First-principles data

Compound  Space group  System  Theory  Remark  Specific surface energy [J/m²]
In2GeS  I-42d  (1 1 0) surface, film thickness 4.2 Å  PET-OMAD-S (machine-learned potential)  -  0.42
CsCl-type LaTl  -  (1 1 0) surface, film thickness 13.9 Å  PBEsol  -  0.83
ScSH  P-6m2  (11-20) surface, film thickness 5.2 Å  PET-OMAD-S (machine-learned potential)  -  1.50
Ag3ZnIn3  P63/mmc  (0001) surface, film thickness 11.1 Å  PET-OMAD-S (machine-learned potential)  -  0.80
Mg6In2N  Fm-3m  (111) surface, 5.1 Å film  HSEsol  doubtful: it includes the strain energy of another functional's geometry  0.65
YScRhPt  P4mm  (1 1 0) surface, film thickness 11.7 Å  HSE06  doubtful: it includes the strain energy of another functional's geometry  1.17
CaB2C2  I4/mcm  (100) surface, 8.0 Å film  PBEsol  -  2.58
Sc3FeGa3Sn2  P-62m  (10-10) surface, film thickness 6.0 Å  HSE06  doubtful: it includes the strain energy of another functional's geometry  1.04
TaNi7As2  I4/mmm  (100) surface, 7.3 Å film  HSE06  doubtful: it includes the strain energy of another functional's geometry  1.60
Mn3Fe4  C2/m  (1 1 0) surface, film thickness 7.6 Å  PBEsol  -  3.28
CaRu2C2  I4/mmm  (100) surface, 3.8 Å film  HSE06  doubtful: it includes the strain energy of another functional's geometry  1.40
BaYIn2  P4/mmm  (1 1 0) surface, film thickness 5.5 Å  HSE06  doubtful: it includes the strain energy of another functional's geometry  0.68
Au2InSn  R3m  (11-20) surface, film thickness 4.0 Å  PET-OMat-S (machine-learned potential)  -  0.49
BaRu2Ge2  Fddd  (0 1 0) surface, film thickness 13.1 Å  PET-OMat-S (machine-learned potential)  -  1.27
BaZnOS  Pca21  (1 1 0) surface, film thickness 10.2 Å  HSE06  -  0.43
ZnHfN2  P3m1  (11-20) surface, film thickness 9.7 Å  HSE12  doubtful: it includes the strain energy of another functional's geometry  1.68
Ba4PdCuZn2  P-6m2  (11-20) surface, 8.9 Å film  PBEsol  -  0.55
YScIn2N4  I-4m2  (1 0 0) surface, film thickness 4.7 Å  vdW-DF3-opt1  doubtful: it includes the strain energy of another functional's geometry  1.07
Zr6GeBi2  P-62m  (10-10) surface, film thickness 6.6 Å  r²SCAN  -  1.33
TiVGe  P4/nmm  (0 0 1) surface, film thickness 21.0 Å  r²SCAN  -  1.93
Ta3W2Ru  P4/mmm  (1 1 0) surface, film thickness 4.5 Å  PET-OMAD-S (machine-learned potential)  -  2.88
Ti4TaRu5  P4/mmm  (1 1 0) surface, film thickness 6.5 Å  r2SCAN+SOC  -  2.71
Y5P4S  I4/m  (1 0 0) surface, film thickness 8.8 Å  r²SCAN  -  1.13
In2Sn7  P-31m  (10-10) surface, film thickness 4.9 Å  HSE06  doubtful: it includes the strain energy of another functional's geometry  0.35
Fe2C  Pbcm  (0 1 0) surface, film thickness 4.9 Å  HSE06  doubtful: it includes the strain energy of another functional's geometry  2.41
V10Mo  C2/m  (0 0 1) surface, film thickness 16.8 Å  HISS  doubtful: it includes the strain energy of another functional's geometry  3.08
Pt3B2  R-3c  (10-10) surface, film thickness 5.1 Å  PET-OMAD-S (machine-learned potential)  -  1.51
D019 WIr3  P63/mmc  (0001) surface, 8.8 Å film  r²SCAN  -  2.79
Ti2VFe  P4/mmm  (1 1 0) surface, film thickness 4.1 Å  HSE03  doubtful: it includes the strain energy of another functional's geometry  2.33
Y3RuAu2  P4/mmm  (1 1 0) surface, film thickness 9.8 Å  vdW-DF2  doubtful: it includes the strain energy of another functional's geometry  0.96
3R-CuGaO2  -  (10-10) surface, film thickness 6.0 Å  r2SCAN+D4  -  2.04
m-HfO2  -  (1 1 0) surface, film thickness 10.8 Å  PBEsol  -  1.48